amorphous Ga-Zn oxide (Ga:Zn = 1:2), Zn atom (bonded to 4 O; 3.20 Å from the defect) at an O vacancy holding one H (charge +1; as H on metal; the missing O was bonded to 1 Ga and 3 Zn; nearest metals Ga at 1.9 Å, Zn at 2.0 Å, Zn at 2.5 Å, Zn at 2.6 Å and Zn at 3.5 Å)
functional: LAK on r²SCAN geometries
remark: such values missed their lab check; a learned potential made the glass
⁶⁷Zn quadrupolar coupling constant C_Q: -23.3 MHz

amorphous Ga-Zn-O with Ga:Zn = 1:5, Zn atom (bonded to 4 O at 1.92 to 2.08 Å) (the higher in coupling of 2 such), quenched structure 4, no defects
functional: HSE06 on r²SCAN geometries
remark: such values missed their lab check; a learned potential made the glass
⁶⁷Zn quadrupolar coupling constant C_Q: 26.0 MHz

amorphous mixed oxide of indium, gallium and zinc in the atomic proportions 2:1:2, Zn atom (bonded to 4 O at 1.93 to 2.03 Å) (the higher in coupling of 2 such), quenched structure 6, no defects
functional: HSE06 on r²SCAN geometries
remark: such values missed their lab check; a learned potential made the glass
⁶⁷Zn quadrupolar coupling constant C_Q: 18.7 MHz

amorphous In-Zn oxide (In:Zn = 2:1), Zn atom (bonded to 4 O at 1.93 to 2.07 Å), defect-free, quenched sample 3
functional: DFT (r2SCAN)
remark: such values missed their lab check; a learned potential made the glass
⁶⁷Zn quadrupolar coupling constant C_Q: 26.3 MHz
quadrupole asymmetry parameter η: 0.06